Calculated properties

Formula; Space group; Method; net magnetization [μB/atom]
Lu4CoNi2; P-3; GGA-PBE; 0.00